First-principles data

- defect chalcopyrite zinc indium telluride: SevenNet-l3i5 (machine-learned potential) volume 35 Å³ per atom